| crystal | case | functional | remark | binding energy Eb of the hafnium 4f7/2 level with respect to the vacuum level of the surface without adsorbates (calibrated to one measured line) [eV] |
|---|---|---|---|---|
| clean monoclinic HfO₂(001) surface | surface Hf atom (bonded to 4 O and 3 H, and to B of the adsorbate; 0.8 Å below the adsorbate-free surface's top heavy atom) beside reacted B2H6 (split into BH2 (on Hf and O) and BH4 (on Hf)), 0.95 nm⁻² coverage | HSE06 ΔSCF on r2SCAN+rVV10 geometries | its lab check passed, but had no case like this; the surface is metastable, as it has a lower form; its calibration, in a metal, may not carry over; other products may be lower; less sure for a transition metal in a compound | 21.93 |